Task: estimate the HSE06 hybrid DFT result for Li2ZrSiO5 (P-1).
Answer: computed Eg 6.25 eV

Q: What does HSEsol give for LiCd2AlS4 (Pm)?
A: The computed Eg is 2.43 eV.